We ran r2SCAN-D4/SMD//B3LYP-D4 with 12 explicit outer waters on the reaction [Au(C2H8N2)(H2O)2]³⁺ ⇌ [Au(C2H8N2)(OH)(H2O)]²⁺ + H⁺ in aqueous solution (ligand, in any protonation state: ethylenediamine) (remark: the same calculation in ωB97M-V/SMD missed its lab check; the method's mean absolute error on like measurements is 2.6 log units) and found that its ionisation constant pKa at 25 °C is -2.6.